- Ge(100)-(2×1):I with one I per dimer atom, etch step (*Ge)2(*GeI)GeI + HI(g) → (*Ge)2GeI2 + *GeHI (HI breaking the Ge-Ge dimer bond), 1.28 nm² cell: r²SCAN+rVV10 zero-point vibrational energy (ZPVE) correction to the barrier height from the adsorbed state -0.08 eV, transition-state ZPVE relative to that of the separated reactants -0.07 eV, ΔZPE for reactant adsorption 0.02 eV, zero-point energy correction to the reaction energy relative to the separated reactants 0.06 eV